bare W(110), C atom (bonded to O and W, and to 3 W of the surface; C-O 1.38 Å, C-W 2.59 Å, C-surface W 2.02 to 2.29 Å; one of 2 alike) of intact adsorbed W(CO)6, coverage 0.88 per nm² / r2SCAN+rVV10 (remark: partly dissociated, with a bond stretched by over 18%; at best metastable, as a reacted form is lower) / height h above the top non-H atom of the adsorbate-free slab 1.3 Å